DFT results

[PBEsol] monoclinic ordered InTa0.5Nb0.5O4 in P2: volume = 12.0 Å³/atom